DFT results

Task: estimate the DFT-r2SCAN result for ZnAl₂SiO₆ (#39).
Answer: theoretical density 4.29 g/cm3, decomposition energy ΔEd (compound minus competing phases) 32 meV atom⁻¹ and cohesive energy of the solid 5.94 eV/atom

Task: estimate the r²SCAN+U result for Cu₃NiO₆ (#14).
Answer: theoretical density 6.07 g/cm3, decomposition energy ΔEd (compound minus competing phases) 108 meV atom⁻¹ and N(EF) 0.09 per eV per atom

Task: estimate the r²SCAN+rVV10 result for CuIn₃Sb₂Te₂ (#115).
Answer: theoretical density 5.84 g/cm3, decomposition energy ΔEd (compound minus competing phases) 13 meV atom⁻¹ and cohesive energy of the solid 3.09 eV/atom

Q: What does DFT-r2SCAN give for PdHf2O6 (Pnma)?
A: The theoretical density is 9.23 g/cm3, the decomposition energy ΔEd (compound minus competing phases) is 30 meV atom⁻¹ and the cohesive energy of the solid is 6.42 eV/atom.